Calculated properties

Co₃RuAl₄ (space group Im3̄m)
functional: MS-B86bl
DOS within ~0.2 eV of EF: 0.220 states/eV per atom

PbGe₈C (space group R3m)
functional: PBEsol
remark: doubtful: the k-mesh, or the interpolation on it, may be too coarse
DOS within ~0.2 eV of EF: 0.152 states/eV per atom

LiCu8 (space group I4/mmm)
functional: LDA
DOS within ~0.2 eV of EF: 0.303 states/eV per atom

Mn₂B (space group I4/mcm), P = 8 GPa
functional: TASK
DOS within ~0.2 eV of EF: 0.723 states/eV per atom

Mo₂CrN (space group P6₃/mmc)
functional: r2SCAN
DOS within ~0.2 eV of EF: 0.592 states/eV per atom
spin polarisation in the vicinity of the Fermi level: 50.23 %
largest local magnetic moment (spin contribution): 3.104 μB

In3S4 (space group Cmmm), -2% uniaxial strain along [010]
functional: BEEF-vdW
DOS within ~0.2 eV of EF: 0.147 states/eV per atom
uniaxial stress (+ tensile, − compressive): -1.869 GPa

Sc₃Au₂Al₄ (space group C2/m), in the Sc₃Au₂Ga₄ lattice
functional: r²SCAN-L
DOS within ~0.2 eV of EF: 0.527 states/eV per atom

TaPt₂Se₃Te₃ (space group Cm)
functional: rVV10
DOS within ~0.2 eV of EF: 0.518 states/eV per atom

BaLaC (space group P4/nmm)
functional: r2SCAN
DOS within ~0.2 eV of EF: 0.812 states/eV per atom

IrSn₄ (space group Ccce), +2% [001] uniaxial strain
functional: r²SCAN+rVV10
remark: doubtful
DOS within ~0.2 eV of EF: 0.385 states/eV per atom

Mn₂Fe₃Zn₄ (space group P3̄m1), P = 12 GPa
functional: HSE06
DOS within ~0.2 eV of EF: 0.383 states/eV per atom
spin polarisation in the vicinity of the Fermi level: -34.94 %
largest local magnetic moment (spin contribution): 3.848 μB

GdAg2In (space group Fm-3m)
functional: HISS
DOS within ~0.2 eV of EF: 0.257 states/eV per atom
spin polarisation in the vicinity of the Fermi level: -13.98 %
largest local magnetic moment (spin contribution): 7.116 μB

Y5PAs4 (space group Immm), +2.4% biaxial strain in the (001) plane
functional: PBEsol
DOS within ~0.2 eV of EF: 0.116 states/eV per atom
ΔE vs. the undeformed cell: 13.24 meV per atom
mean biaxial stress (tension positive): 3.783 GPa

Nb₈Fe (space group Fmmm), P = 2 GPa
functional: LDA
DOS within ~0.2 eV of EF: 0.993 states/eV per atom

YAuPd4 (space group F-43m)
functional: r2SCAN
remark: doubtful
DOS within ~0.2 eV of EF: 0.565 states/eV per atom

NaCa₂Ga₄ (space group Immm), ε_biax = -2.25% in the (100) plane
functional: PBEsol
DOS within ~0.2 eV of EF: 0.463 states/eV per atom
mean biaxial stress (tension positive): -1.895 GPa

Ta₂WB₆ (space group R3̄m)
functional: WC
DOS within ~0.2 eV of EF: 0.364 states/eV per atom

CaAu5Pb2 (space group Immm)
functional: OFR2
DOS within ~0.2 eV of EF: 0.318 states/eV per atom

YNi (space group P6₃/mmc)
functional: PBEsol
DOS within ~0.2 eV of EF: 0.586 states/eV per atom

PdCoO₂ delafossite
functional: HSE12s
DOS within ~0.2 eV of EF: 0.071 states/eV per atom

TaWIrPt₅ (space group Amm2), in the TaWIrCo₅ lattice
functional: r²SCAN+rVV10
DOS within ~0.2 eV of EF: 0.549 states/eV per atom

U₂OsC₂ (space group I4/mmm), ε_biax = +1.2% in the (001) plane
functional: PBEsol
DOS within ~0.2 eV of EF: 1.604 states/eV per atom
largest local magnetic moment (spin contribution): 0.050 μB
ΔE vs. the undeformed cell: 5.070 meV per atom
mean biaxial stress (tension positive): 4.694 GPa

TiNb₄C₄ (space group I4/m)
functional: r2SCAN
DOS within ~0.2 eV of EF: 0.449 states/eV per atom

FeCoPCl (space group Pmm2)
functional: LDA
DOS within ~0.2 eV of EF: 0.643 states/eV per atom
mean magnitude of the group velocity on the Fermi surface: 2.323 10⁵ m/s

TiTe₃ (space group P4/mmm), ε_biax = -2% in the (110) plane
functional: PBEsol
DOS within ~0.2 eV of EF: 0.931 states/eV per atom
mean magnitude of the group velocity on the Fermi surface: 4.407 10⁵ m/s
spin polarisation in the vicinity of the Fermi level: 57.01 %
largest local magnetic moment (spin contribution): 1.487 μB
ΔE vs. the undeformed cell: 10.20 meV per atom
mean biaxial stress (tension positive): -2.962 GPa

Lu₄CO₃ (space group Cmmm), ε_biax = -3% in the (001) plane
functional: PBEsol
DOS within ~0.2 eV of EF: 0.238 states/eV per atom
ΔE vs. the undeformed cell: 28.19 meV per atom
mean biaxial stress (tension positive): -11.76 GPa

GaAl₃AsSb₃ (space group P3m1), +2% (101̄0) biaxial strain, out-of-plane dimension fixed
functional: PBEsol
remark: doubtful: the k-mesh, or the interpolation on it, may be too coarse
DOS within ~0.2 eV of EF: 0.037 states/eV per atom

KTiCl₃ (space group P6₃/mmc)
functional: r²SCAN+SOC
DOS within ~0.2 eV of EF: 0.412 states/eV per atom
largest local magnetic moment (spin contribution): 0.917 μB
highest atom-resolved orbital moment mL in absolute value: 0.016 μB

TiV₅W₂ (space group I4/mmm)
functional: optB88-vdW
DOS within ~0.2 eV of EF: 1.575 states/eV per atom

HfFeIr₂ (space group P4/mmm)
functional: r²SCAN+SOC
DOS within ~0.2 eV of EF: 1.013 states/eV per atom
largest local magnetic moment (spin contribution): 2.701 μB
highest atom-resolved orbital moment mL in absolute value: 0.085 μB

InB3NP3 (space group Pm), at 3 GPa
functional: LAK
DOS within ~0.2 eV of EF: 0.170 states/eV per atom

V3PdCu (space group I4mm), -1.5% biaxial strain in the (001) plane
functional: vdW-DF2
DOS within ~0.2 eV of EF: 0.937 states/eV per atom